InN (P63mc), I2 stacking fault on (0001), under 2% compressive biaxial strain in the plane
functional: HSE06 on r²SCAN geometries
remark: not checked against measurements
planar fault energy: 78.6 mJ/m²

PtCl2(CO)2* → PtCl2(CO)* + CO* reaction on silicon-terminated PtSi(011) (axes b < a < c)
functional: harmonic transition-state theory on rev-vdW-DF2
remark: this method missed its lab check on barriers; a pose with a barely broken bond is lower; it probably has a faster way to split; only an estimate, as no saddle converged
log10(k1/s⁻¹), forward step, T = 200 °C: 11.3
log10(k1/s⁻¹), forward step, T = 300 °C: 11.6
log10(k1/s⁻¹), forward step, T = 400 °C: 11.8

β-trisilicon tetranitride, substitutional titanium impurity at the silicon site complexed with a nitrogen monovacancy, charge -3, spin 1, on the N site with 3 Si at a mean 1.74 Å, about Cs symmetry, nucleus: Si with 4 N at 1.71 to 1.75 Å, 5.14 Å from the atom with the most spin, mean of 2 alike
functional: DD-PBE0 on HSE06 geometries
remark: the ground state is unsure
net spin within the atom's Voronoi cell: 0.003 electrons

methylated a-SiO2 slab modeling SiOCH, bearing 2.8 Si-CH3 groups and 1.4 OH groups per nm², reaction OH* + PhCOOH → C7H5O2* + H2O (PhCOOH = benzoic acid), A = 1.45 nm² per cell
functional: r²SCAN+rVV10
remark: one patch of a glass that a learned potential made; the slab may have a lower form
newly formed Si-O bond length in the product: 1.64 Å